Calculated properties

tetragonal strontium gold selenide SrAu<sub>2</sub>Se<sub>4</sub> (space group I4<sub>1</sub>/a, No. 88)
functional: DFT-LDA
lattice constant a: 7.385 Å
lattice constant c: 12.52 Å

monoclinic AlGa<sub>5</sub>P<sub>3</sub>As<sub>3</sub> (space group Pm, No. 6)
functional: GGA-PBEsol
lattice constant a: 6.799 Å
lattice constant b: 3.926 Å
lattice constant c: 9.613 Å
density: 4.486 g/cm³
mean distance to the nearest neighbour: 2.389 Å
β of the conventional cell: 90.03 °

Y2AlSi2 (space group Immm), In substituting for Al, 25% In
functional: r²SCAN
lattice constant a: 4.115 Å
lattice constant b: 5.780 Å
lattice constant c: 8.724 Å
mean distance from the doped site to its 4 nearest neighbours: 2.735 Å
change in volume per atom: 2.027 %

chalcopyrite MgSiN2 (space group I-42d)
functional: r²SCAN
lattice constant a: 4.588 Å
lattice constant c: 8.013 Å

orthorhombic AlNb<sub>3</sub>CN<sub>3</sub> (space group Pmm2, No. 25), point defect B<sub>C</sub>, 1-in-4 replacement
functional: r²SCAN
lattice constant a: 3.075 Å
lattice constant b: 4.374 Å
lattice constant c: 6.233 Å
mean distance from the doped site to its 6 nearest neighbours: 2.196 Å
change in volume per atom: 0.869 %

monoclinic hafnium titanium sulfide HfTiS<sub>4</sub> (space group Pc, No. 7)
functional: GGA-PBE
lattice constant a: 5.970 Å
lattice constant b: 6.244 Å
lattice constant c: 6.026 Å

monoclinic MoWS<sub>2</sub>Se<sub>2</sub> (space group Pm, No. 6), point defect P<sub>S</sub> (site 2 of 4), 1-in-8 replacement
functional: r²SCAN+D3(BJ)
lattice constant a: 5.623 Å
lattice constant b: 3.247 Å
lattice constant c: 12.54 Å
mean distance from the doped site to its 3 nearest neighbours: 2.409 Å
change in volume per atom: -0.647 %

cubic KRbAu<sub>2</sub> intermetallic (space group Fm-3m, No. 225)
functional: r²SCAN
lattice constant a: 8.036 Å

hexagonal In<sub>2</sub>TeSe (space group P6<sub>3</sub>mc, No. 186), point defect Si<sub>In</sub> (next to 1 In and 3 Se), 1-in-16 replacement
functional: r²SCAN+D3(BJ)
lattice constant a: 4.174 Å
lattice constant c: 17.29 Å
mean distance from the doped site to its 4 nearest neighbours: 2.429 Å
change in volume per atom: -1.327 %

wurtzite AlN (space group P63mc)
functional: r²SCAN
lattice constant a: 3.105 Å
lattice constant c: 4.975 Å
density: 3.277 g/cm³
mean distance to the nearest neighbour: 1.887 Å
mean distance from Al to its 4 nearest neighbours: 1.890 Å
lab value: a = 3.111, c = 4.974 Å (hexagonal, ceramic, after sintering at 4.95 GPa and 1700 C, X-ray diffraction), density = 3.255 g/cm³

trigonal Fe<sub>2</sub>Ni intermetallic (space group P-3m1, No. 164)
functional: GGA-PBEsol
lattice constant a: 3.960 Å
lattice constant c: 2.413 Å

trigonal HfSiC<sub>2</sub> (space group P3m1, No. 156), point defect Al<sub>Si</sub> (site 1 of 2), 1-in-8 replacement
functional: r²SCAN
lattice constant a: 3.338 Å
lattice constant c: 10.95 Å
mean distance from the doped site to its 4 nearest neighbours: 2.057 Å
change in volume per atom: 0.886 %

wurtzite cadmium telluride, point defect Al<sub>Cd</sub>, 1-in-18 replacement
functional: GGA-PBE
lattice constant a: 4.694 Å
lattice constant c: 7.604 Å
mean distance from the doped site to its 4 nearest neighbours: 2.708 Å
change in volume per atom: -0.013 %

Ga3Al3P4As2 (space group Pmm2)
functional: GGA-PBE
lattice constant a: 3.949 Å
lattice constant b: 3.950 Å
lattice constant c: 16.74 Å

MnCoPtNi intermetallic, (110)-oriented film, with a thickness of about 8 Å, orientation given in the ordered crystal's own axes
functional: GGA-PBEsol
lattice constant a: 4.451 Å
lattice constant b: 5.184 Å
mean distance to the nearest neighbour: 2.462 Å
height between the outermost atoms: 6.671 Å

trigonal gallium aluminum nitride Ga<sub>5</sub>AlN<sub>6</sub> (space group P31m, No. 157), point defect C<sub>N</sub> (site 1 of 3), 5.56% C doping
functional: GGA-PBE
lattice constant a: 5.550 Å
lattice constant c: 5.243 Å
mean distance from the doped site to its 4 nearest neighbours: 1.971 Å
change in volume per atom: 0.746 %